DFT results

Gd6As2P3Te [C2/m] | GGA-PBEsol | mean bond length between the Gd site and its 6 nearest neighbours 2.894 Å